LiCuIBr (#156) by DFT-r2SCAN → computed band gap 2.21 eV
Li2NbSe2 (#115) by WC → D(E) averaged from about 0.2 eV below to about 0.2 eV above EF 0.764 states/eV per atom
cubic cesium tribromogermanate by TASK → electron effective mass m* 0.14 mₑ
TiNb2N3 (I4/mmm) by MACE-MPA-0 (machine-learned potential) (remark: without LO-TO splitting) → ω_max(Γ) 511 cm^-1